Computed values

According to rev-vdW-DF2//r²SCAN+rVV10, the etch step (*O)3Si(OH) + HF(g) + NH3(g) → (*O)3SiF + H2O(g) + NH3(g) (HF replacing OH, with NH3 as the proton's relay) on a-SiO2 with 2.1 OSiMe3/nm² and 2.1 OH/nm² (Si site with initial Si-O bond lengths of 1.60, 1.61, 1.62 and 1.65 Å, cleavage of the 1.62 Å bond, 1.45 nm² surface cell) (remark: r2SCAN+rVV10 missed its lab check on barriers; one patch of a glass that a learned potential made; one site of one small amorphous model) has a TS energy relative to isolated reactants of -0.41 eV and a reverse activation energy relative to the adsorbed products of 0.86 eV.